{"formula": "Cd1 N3 O6 Tl1", "sg": "R3", "case": "interstitial O", "xc": "r2SCAN with HSE06 band edges", "number of unpaired electrons (q = +1)": 1, "number of unpaired electrons (q = 0)": 0.00, "number of unpaired electrons (q = -1)": 1, "number of unpaired electrons (q = -2)": 0.00}
{"formula": "Cd2 Hg1 S3", "sg": "Cc", "case": "antisite S on the Hg sublattice", "xc": "r2SCAN+rVV10 with HSE06 band edges", "remark": "further charges may be stable", "number of unpaired electrons (q = +2)": 0.00, "number of unpaired electrons (q = +1)": 1, "number of unpaired electrons (q = 0)": 0.00}
{"formula": "lanthanum pyrosilicate", "sg": "P1", "case": "interstitial O", "xc": "r2SCAN with HSE06 band edges", "remark": "further charges may be stable", "number of unpaired electrons (q = +2)": 0.00, "number of unpaired electrons (q = +1)": 1, "number of unpaired electrons (q = 0)": 0.00, "number of unpaired electrons (q = -2)": 0.00}
{"formula": "delafossite AgInO2", "sg": "R-3m", "case": "interstitial O", "xc": "r2SCAN with HSE06 band edges", "remark": "further charges may be stable", "number of unpaired electrons (q = +1)": 1, "number of unpaired electrons (q = 0)": 2}
{"formula": "Ag1 B1 Se2", "sg": "I-42d", "case": "As-for-Se substitution", "xc": "r2SCAN with HSE06 band edges", "number of unpaired electrons (q = 0)": 1, "number of unpaired electrons (q = -1)": 0.00}
{"formula": "Fe1 Pt1 Sb2 Ti2", "sg": "I-42d", "case": "Se-for-Sb substitution", "xc": "r2SCAN with HSE06 band edges", "remark": "further charges may be stable", "number of unpaired electrons (q = +1)": 0.00, "number of unpaired electrons (q = 0)": 1}
{"formula": "O12 Sc6 W1", "sg": "R-3", "case": "Cl-for-O substitution, site 18f at 0.02 0.18 0.88", "xc": "r2SCAN with HSE06 band edges", "remark": "further charges may be stable", "number of unpaired electrons (q = +1)": 0.00, "number of unpaired electrons (q = 0)": 1}
{"formula": "Ruddlesden-Popper Ba2ZrO4", "case": "Al-for-Zr substitution", "xc": "r2SCAN with HSE06 band edges", "remark": "further charges may be stable", "number of unpaired electrons (q = 0)": 1, "number of unpaired electrons (q = -1)": 0.00}
{"formula": "AgIn2SbTe2", "sg": "Cmc21", "case": "C on Sb's site", "xc": "r2SCAN+rVV10 with HSE06 band edges", "number of unpaired electrons (q = 0)": 1, "number of unpaired electrons (q = -1)": 0.00}
{"formula": "alpha-strontium monoaluminate", "case": "O vacancy, site 2a at 0.34 0.5 0.33", "xc": "r2SCAN with HSE06 band edges", "remark": "further charges may be stable", "number of unpaired electrons (q = +2)": 0.00, "number of unpaired electrons (q = +1)": 1, "number of unpaired electrons (q = 0)": 0.00}
{"formula": "C12H16CaK2N12O16", "sg": "C2/m", "case": "Ba-for-K substitution", "xc": "r2SCAN+rVV10 with HSE06 band edges", "remark": "further charges may be stable", "number of unpaired electrons (q = +1)": 0.00, "number of unpaired electrons (q = 0)": 1}
{"formula": "zinc selenogallate", "sg": "P-42m", "case": "N-for-Se substitution", "xc": "r2SCAN with HSE06 band edges", "remark": "further charges may be stable", "number of unpaired electrons (q = 0)": 1, "number of unpaired electrons (q = -1)": 0.00}
{"formula": "Si2ON2", "sg": "Cmc21", "case": "Si on N's site", "xc": "r2SCAN with HSE06 band edges", "remark": "further charges may be stable", "number of unpaired electrons (q = +3)": 0.00, "number of unpaired electrons (q = +1)": 0.00, "number of unpaired electrons (q = 0)": 1, "number of unpaired electrons (q = -1)": 0.00}
{"formula": "Al2 Se2 Te1", "sg": "I41md", "case": "antisite Se on the Te sublattice", "xc": "r2SCAN+rVV10 with HSE06 band edges", "number of unpaired electrons (q = +1)": 1, "number of unpaired electrons (q = 0)": 0.00, "number of unpaired electrons (q = -2)": 0.00}
{"formula": "As4 Ba2 Sr1", "sg": "Fdd2", "case": "N-for-As substitution, site 16b at 0.09 0.33 1.0", "xc": "r2SCAN+rVV10 with HSE06 band edges", "number of unpaired electrons (q = +1)": 1, "number of unpaired electrons (q = 0)": 0.00}
{"formula": "As3 Ga2 In1", "sg": "Cc", "case": "As vacancy, site 4a at 0.36 0.41 0.11", "xc": "r2SCAN+rVV10 with HSE06 band edges", "number of unpaired electrons (q = +1)": 0.00, "number of unpaired electrons (q = 0)": 1, "number of unpaired electrons (q = -1)": 0.00}
{"formula": "InAl4Sb5", "sg": "Imm2", "case": "Sb on In's site", "xc": "r2SCAN+rVV10 with HSE06 band edges", "number of unpaired electrons (q = +2)": 0.00, "number of unpaired electrons (q = +1)": 1, "number of unpaired electrons (q = 0)": 0.00, "number of unpaired electrons (q = -1)": 1, "number of unpaired electrons (q = -2)": 0.00}
{"formula": "monoclinic lanthanum dititanate", "case": "antisite Ti on the La sublattice, site 2a at 0.35 0.54 0.89", "xc": "r2SCAN with HSE06 band edges", "remark": "further charges may be stable", "number of unpaired electrons (q = +1)": 0.00, "number of unpaired electrons (q = 0)": 1}
{"formula": "Ac1 O6 Tm1 W1", "sg": "P312", "case": "Mn-for-W substitution", "xc": "r2SCAN with HSE06 band edges", "number of unpaired electrons (q = +1)": 4, "number of unpaired electrons (q = -2)": 3}
{"formula": "N2 O3 Zr3", "sg": "Cm", "case": "Cl-for-O substitution, site 2a at 0.9 0 0.55", "xc": "r2SCAN with HSE06 band edges", "number of unpaired electrons (q = +1)": 0.00, "number of unpaired electrons (q = 0)": 1, "number of unpaired electrons (q = -1)": 0.00}
{"formula": "distrontium divanadate", "sg": "C2/m", "case": "vanadium vacancy", "xc": "r2SCAN with HSE06 band edges", "number of unpaired electrons (q = +1)": 0.00, "number of unpaired electrons (q = 0)": 1, "number of unpaired electrons (q = -1)": 2, "number of unpaired electrons (q = -2)": 1, "number of unpaired electrons (q = -3)": 0.00, "number of unpaired electrons (q = -5)": 0.00}
{"formula": "copper cadmium germanium selenide", "sg": "Pmn21", "case": "antisite Ge on the Cu sublattice", "xc": "r2SCAN with HSE06 band edges", "number of unpaired electrons (q = +2)": 1, "number of unpaired electrons (q = +1)": 0.00}
{"formula": "Al1 Ga1 P2", "sg": "I-42d", "case": "antisite P on the Ga sublattice", "xc": "r2SCAN with HSE06 band edges", "number of unpaired electrons (q = +2)": 0.00, "number of unpaired electrons (q = +1)": 1, "number of unpaired electrons (q = 0)": 0.00, "number of unpaired electrons (q = -1)": 1}
{"formula": "Au2 Ba1 O8 Sr4", "sg": "I4/mmm", "case": "La-for-Ba substitution", "xc": "r2SCAN with HSE06 band edges", "remark": "further charges may be stable", "number of unpaired electrons (q = +1)": 0.00, "number of unpaired electrons (q = 0)": 1}
{"formula": "O8 Sr2 Zr3", "sg": "C2/m", "case": "N-for-O substitution, site 4i at 0.1 0 0.41", "xc": "r2SCAN with HSE06 band edges", "remark": "further charges may be stable", "number of unpaired electrons (q = +3)": 0.00, "number of unpaired electrons (q = +2)": 1, "number of unpaired electrons (q = 0)": 1, "number of unpaired electrons (q = -1)": 0.00}
{"formula": "lithium azide", "sg": "C2/m", "case": "C-for-N substitution, site 2d at 0 0.5 0.5", "xc": "r2SCAN with HSE06 band edges", "remark": "further charges may be stable", "number of unpaired electrons (q = 0)": 1, "number of unpaired electrons (q = -1)": 0.00}
{"formula": "In2 Se2 Te1", "sg": "I41md", "case": "Se vacancy", "xc": "r2SCAN+rVV10 with HSE06 band edges", "number of unpaired electrons (q = +2)": 0.00, "number of unpaired electrons (q = 0)": 0.00, "number of unpaired electrons (q = -1)": 1, "number of unpaired electrons (q = -2)": 0.00}
{"formula": "Mg1 O2 Zn1", "sg": "P3m1", "case": "interstitial O", "xc": "r2SCAN with HSE06 band edges", "remark": "further charges may be stable", "number of unpaired electrons (q = +1)": 1, "number of unpaired electrons (q = 0)": 0.00, "number of unpaired electrons (q = -2)": 0.00}
{"formula": "Lu2 O11 Ti4", "sg": "C2/c", "case": "Nb-for-Ti substitution, site 8f at 0.03 0.48 0.4", "xc": "r2SCAN with HSE06 band edges", "number of unpaired electrons (q = +1)": 0.00, "number of unpaired electrons (q = 0)": 1, "number of unpaired electrons (q = -1)": 0.00}
{"formula": "Cd1 Se5 Zn4", "sg": "I-4m2", "case": "Fe-for-Zn substitution, site 4e at 0 0 0.39", "xc": "r2SCAN with HSE06 band edges", "number of unpaired electrons (q = +1)": 5, "number of unpaired electrons (q = 0)": 4}
{"formula": "chalcopyrite ZnSnP2", "sg": "I-42d", "case": "Mn on Sn's site", "xc": "r2SCAN with HSE06 band edges", "number of unpaired electrons (q = +1)": 2, "number of unpaired electrons (q = 0)": 3, "number of unpaired electrons (q = -1)": 4, "number of unpaired electrons (q = -2)": 5}
{"formula": "Al1 N2 Sc1", "sg": "Pmc21", "case": "C-for-N substitution, site 2a at 0 0.18 0.56", "xc": "r2SCAN with HSE06 band edges", "number of unpaired electrons (q = +1)": 2, "number of unpaired electrons (q = 0)": 1, "number of unpaired electrons (q = -1)": 0.00}